DFT results

At the rev-vdW-DF2 level, CH3N(CH3)CH2CH2N adsorbed on CoSi2(110) exposing both Co and Si atoms shows a shortest N–Co bond length between adsorbate and surface of 2.27 Å, a shortest N–Si bond length between adsorbate and surface of 1.75 Å, a r_max(C–N), adsorbate-internal bonds of 1.50 Å and an internal C-C bond length of the adsorbate of 1.53 Å.